DFT results

Task: estimate the LAK result for a Pb_{In} center in MgInAlTe₄ (I4̄) (1 in every 5 substituted) (remark: doubtful: it includes the strain energy of another functional's geometry).
Answer: substitution energy 1.24 eV

Task: estimate the GGA-PBEsol result for an In_{Mg} center (3-fold site) in Ba₆Mg₇ (R3̄m) (1 in every 14 substituted).
Answer: substitution energy -0.72 eV

Q: What does HSE give for Te substituting for Sb (site 1 of 3) in In8P5Sb3 (P1) (1 in 6) (remark: doubtful: it includes the strain energy of another functional's geometry)?
A: The substitution energy is 0.13 eV.

Task: estimate the MACE-MPA-0 (machine-learned potential) result for Ge substituting for P (site 3 of 10) in SrSi7P10 (P1) (1 in 20).
Answer: substitution energy 0.79 eV

Task: estimate the MACE-MPA-0 (machine-learned potential) result for a Pt_{Co} center in Co₂ZrSi₂ (I4/mmm) (1 in every 10 substituted).
Answer: substitution energy -0.19 eV

Task: estimate the GGA-PBEsol result for As substituting for Ge (site 4 of 4) in Ge4C (P-1) (1 in 24).
Answer: substitution energy 0.20 eV

Task: estimate the GGA-PBEsol result for a Pb_{Sn} center in NaCl-type SnSe (1 in every 16 substituted).
Answer: substitution energy -0.16 eV

Q: What does PET-OMat-S (machine-learned potential) give for a Ge_{Ru} center in Ru₂B₃ (P6₃/mmc) (1 in every 16 substituted)?
A: The substitution energy is 4.68 eV.

Q: What does GGA-PBEsol give for Nb substituting for Ge in MgLa2GeO6 (R-3) (1 in 4)?
A: The substitution energy is -1.55 eV.

Task: estimate the HSE result for a Zr_{Ta} center (next to 12 Cr, 3 Hf and 1 Ta) in HfTa₂Cr₈Al (P3m1) (1 in every 6 substituted).
Answer: substitution energy 0.73 eV

Q: What does mBEEF give for a S_{O} center in BaWO₄ (C2/c) (1 in every 16 substituted) (remark: doubtful: it includes the strain energy of another functional's geometry)?
A: The substitution energy is 3.20 eV.

Q: What does DFT-LDA give for Zn substituting for Al (next to 2 Ag and 10 Al) in AgAl7 (Fm-3m) (1 in 28) (remark: doubtful: it includes the strain energy of another functional's geometry)?
A: The substitution energy is 0.15 eV.

Q: What does r²SCAN give for Ba substituting for Ra in Ra2YOsO6 (Fm-3m) (1 in 8) (remark: not the ground state)?
A: The substitution energy is -0.34 eV.

Q: What does GGA-PBEsol give for a Re_{Zr} center in t-ZrO₂ (1 in every 16 substituted)?
A: The substitution energy is 8.27 eV.

Task: estimate the r²SCAN result for a C_{O} center (next to 2 Sb) in Ba₃AlSb₂O₉ (P3̄m1) (1 in every 18 substituted).
Answer: substitution energy 6.82 eV

Q: What does HSE give for Ni substituting for Pd in La2Pd2Pb (P4/mbm) (1 in 12)?
A: The substitution energy is 1.29 eV.

Task: estimate the MACE-MPA-0 (machine-learned potential) result for Cu substituting for Ag in K2AuAgO4 (Pm) (1 in 4).
Answer: substitution energy -1.24 eV

Q: What does r2SCAN+rVV10 give for a Sn_{Lu} center in monoclinic fergusonite LuNbO₄ (1 in every 4 substituted)?
A: The substitution energy is 7.44 eV.

Q: What does r2SCAN+D3(BJ)-ATM give for a Li_{Au} center (12-fold site) in Au₄AgCu₂ (Pbam) (1 in every 16 substituted)?
A: The substitution energy is -1.01 eV.

Task: estimate the GGA-PBEsol result for a Cu_{Ni} center in ScNi₂Al₃ (P6₃/mmc) (1 in every 16 substituted).
Answer: substitution energy 0.88 eV

Q: What does GGA-PBEsol give for a Pb_{Ag} center in La₄Pt₃Ag (Pmm2) (1 in every 4 substituted)?
A: The substitution energy is -0.29 eV.

Task: estimate the HSE06+D3(BJ) result for an As_{Se} center (site 1 of 4) in HfSeTe (P3m1) (1 in every 16 substituted).
Answer: substitution energy 2.02 eV

Q: What does BEEF-vdW give for Bi substituting for As (8-fold site) in NbAs2 (C2/m) (1 in 24) (remark: doubtful: it includes the strain energy of another functional's geometry)?
A: The substitution energy is 1.54 eV.

Task: estimate the r²SCAN result for Sr substituting for K in K2Sc2As2O (I4/mmm) (1 in 10).
Answer: substitution energy -1.16 eV